{"formula": "LaBN2", "sg": "R-3c", "xc": "r²SCAN", "electron mass (in the ab plane) [m_e]": 1.0, "electron mass (along c) [m_e]": 0.72}
{"formula": "Fe5PdPt6", "sg": "Cmmm", "xc": "r²SCAN", "resistivity times mean free path along worst axis [×10⁻¹⁶ Ω m²]": 16.5, "spin polarisation of current [%]": 75}
{"formula": "Y2MgCoO6", "sg": "P21/c", "xc": "r2SCAN+U", "mean Bader charge (Y) [e]": 2.24, "mean Bader charge (Mg) [e]": 1.75, "mean Bader charge (Co) [e]": 1.69, "mean Bader charge (O) [e]": -1.32}
{"formula": "Hg2USe2", "sg": "C2/m", "xc": "r2SCAN+rVV10", "unscreened plasma energy of free electrons [eV]": 2.35, "least unscreened plasma energy over polarisations [eV]": 1.52, "lowest plasmon [eV]": 12.84, "sunlight absorbed by an opaque piece [%]": 66, "daylight through a 10 nm film [%]": 41, "width of hyperbolic range [eV]": 0.02}
{"formula": "Mg5Pt6Zn", "sg": "Immm, orthorhombic", "xc": "r²SCAN", "interband ε2 (3 eV)": 8.6, "interband ε2 (5 eV)": 5.2}
{"formula": "Ba2Au3Sn4Sb", "sg": "P-4m2, tetragonal", "xc": "r²SCAN", "formation energy [eV per atom]": -0.6}
{"formula": "K2BaCr2O8", "sg": "R-3m, rhombohedral", "xc": "r²SCAN", "electrons per atom (filled shells, K 3p)": 6.0, "band centre from the valence band top (filled shells, K 3p) [eV]": -10.82, "electrons per atom (filled shells, Ba 5p)": 5.9, "band centre from the valence band top (filled shells, Ba 5p) [eV]": -9.90, "electrons per atom (filled shells, Cr 3d)": 3.9, "band centre from the valence band top (filled shells, Cr 3d) [eV]": -3.34}
{"formula": "TlSc(SO4)2", "sg": "P-3m1, trigonal", "xc": "r2SCAN + spin-orbit coupling", "valence spin splitting [meV]": 0.00, "valence spin splitting coefficient α [eV Å]": 0.00, "conduction spin splitting [meV]": 0.00, "conduction spin splitting coefficient α [eV Å]": 0.00}
{"formula": "CsRb2Au3Sb2", "sg": "R-3m, rhombohedral", "xc": "r2SCAN+rVV10", "elastic constant (C11) [GPa]": 32.4, "elastic constant (C12) [GPa]": 13.5, "elastic constant (C13) [GPa]": 16.5, "elastic constant (C33) [GPa]": 46.1, "elastic constant (C44) [GPa]": 12.6, "elastic constant (C14) [GPa]": -4.2}
{"formula": "PmPuN2I", "sg": "P2_1/m, monoclinic", "xc": "r²SCAN", "nearest neighbours (Pu–N) [Å]": 2.13, "nearest neighbours (Pm–N) [Å]": 2.34, "nearest neighbours (Pm–I) [Å]": 3.40}
{"formula": "MnIn(BF4)2", "sg": "P-3m1", "xc": "r2SCAN+U shifted to the HSE06 gap", "onset of direct absorption at 10 per μm [eV]": 1.55, "efficiency of an ideal solar cell 0.5 μm thick by direct absorption [%]": 11.3}
{"formula": "Y2Pd4Ga3Sn", "sg": "P-4m2, tetragonal", "xc": "r²SCAN", "mean Bader charge (Y) [e]": 1.80, "mean Bader charge (Pd) [e]": -1.01, "mean Bader charge (Ga) [e]": 0.10, "mean Bader charge (Sn) [e]": 0.15}